| Formula | Space group | Case | Method | Remark | Result |
|---|---|---|---|---|---|
| FePtNi2 | I-4m2 | - | r2SCAN+rVV10 | - | density of states within about 0.2 eV of the Fermi level 0.847 states/eV per atom; mean Fermi velocity 2.859 10⁵ m/s; spin polarisation near the Fermi level -66.17 %; largest spin moment on one atom 3.262 μB |
| Co4GaSe8 | F-43m | (001) surface, 5.0 Å film | r2SCAN+rVV10 | - | calculated band gap 0.00 eV |
| Mn2AuC(11-20) | R-3m | film 8.6 angstroms in thickness | MACE-MPA-0 (machine-learned potential) | - | surface energy 1.91 J/m2 |
| Pd2P(111) | Fm-3m | film 19.6 angstroms in thickness | hybrid DFT (HSE06) | doubtful: it includes the strain energy of another functional's geometry | surface energy 0.61 J/m2 |
| BaSrSnO4 | Cmcm | Sr-site Na, on 1 of 6 sublattice sites | DFT (r2SCAN) | - | lattice constant a 5.819 Å; lattice constant b 12.95 Å; lattice constant c 5.818 Å; mean distance from the doped site to its 9 nearest neighbours 2.897 Å; change in volume per atom -0.054 % |
| SrPtAs | - | (11-20)-cut slab, approximately 11 Å thick, indexed in the ordered unit cell, with Ba on the outermost Sr sites | MS1 | - | density of states within about 0.2 eV of the Fermi level 0.431 states/eV per atom |
| VFeGa(110) | I4mm | film 18.1 angstroms in thickness | HSE03 | - | calculated band gap 0.00 eV |
| germanium dioxide (GeO2) | - | (001)-cut slab, ~10 Å thick, outermost O replaced by S | hybrid DFT (HSE06) | - | electron affinity 4.85 eV |
| CoIrCu4In6 | C2/m | - | N12 | doubtful: it includes the strain energy of another functional's geometry | energy of mixing from CoCu2In3 and IrCu2In3 in the P-3m1 structure 0.334 meV/atom |
| BaSrPtGe | R3m | - | mBEEF | - | density of states within about 0.4 eV of the Fermi level 0.731 states/eV per atom |
| Mn5Si | P-62m | - | DFT (r2SCAN) | - | bulk modulus 295 GPa |
| Sr3Ag2Ga7 | C2/m | neutral vacancy on the Ga sublattice (7-fold site), calculated in a cell of 36 atoms | TM | - | density of states within about 0.4 eV of the Fermi level 0.410 states/eV per atom |